First-principles data

- SiH2I2 on F-precovered (12.3 F/nm²) Ru/Si-terminated CsCl-type RuSi(110), slab area 0.97 × 10⁻¹⁴ cm² per cell: rev-vdW-DF2 (remark: this method missed its lab check on clean surfaces; the surface itself rearranges; the layer rearranges into a lower form than its reference; an adsorbed state may be short-lived; it may split as it lands; the layer has a lower arrangement that the search missed; may include a further rebuilding of the surface) Ead (negative = bound) -0.65 eV
- splitting of surface-bound N2H4 into surface-bound NH2NH and one H adatom on Ru(10-15) with C6H5C2H5 preadsorbed at an areal density of 1.8 nm⁻², 1.69 nm² cell, PhEt: ethylbenzene: harmonic transition-state theory on RPBE//rev-vdW-DF2 (remark: any barrier to entering the layer is left out) log10 of the probability of reaction per impinging gas molecule at 300 °C, provided the layer does not block it -2.6
- WSi2 (space group #139), cadmium diffusion by exchange with a vacancy, on the Si sublattice, in a pair with one Si vacancy: RPBE on r2SCAN geometries (remark: the same calculation in r2SCAN missed its lab check; may not be converged with the cell's size) activation energy of diffusion at a fixed vacancy concentration 0.78 eV
- interstitial O in amorphous Ga-Zn-O with an Ga/Zn atomic ratio of 1/2, mean of the values at the individual sites: HSE06 (remark: a learned potential made the glass; not checked against measurements, and a related check on crystals missed; the RPA puts such levels lower in energy) charge-state transition level (0/2−) under the CBM 1.35 eV
- BeTe (space group #216), sheared along [-1-12] on (111), cell otherwise free to relax: r2SCAN volumetric strain at a shear strain of 1.4% 0.0 %, volumetric strain at a shear strain of 3.5% 0.0 %, volumetric strain at a shear strain of 7% 0.0 %, volumetric strain at a shear strain of 10.5% 0.1 %, volumetric strain at a shear strain of 14% 0.2 %, volumetric strain at a shear strain of 17.5% 0.3 %
- MoC (space group #187), manganese diffusion by exchange with a vacancy, on the C sublattice, in a pair with one C vacancy: optB86b-vdW on r2SCAN geometries (remark: not checked against measurements) solute–vacancy binding energy (positive = attractive) 0.29 eV
- conversion of the ring species cyclo[C(CH3)CH2CH2CH2CH2]* to cyclo[C(CH3)CH2CH2CH2CH]* with release of H* onto Rh(100): rev-vdW-DF2 (remark: not checked against measurements) ΔE_rxn (species adsorbed separately) -0.54 eV
- alpha-quartz SiO2 (space group P3221), Zr on Si's site next to interstitial O, net spin 0 μB at charge 0 and 1 μB at charge -1: HSE06 (remark: a lower electronic state was found; such energies were too low in their lab check) vertical optical ionization energy, electron to the conduction band, initial charge state -1 6.92 eV, vertical PL energy, valence band hole captured by the defect at q = -1 0.90 eV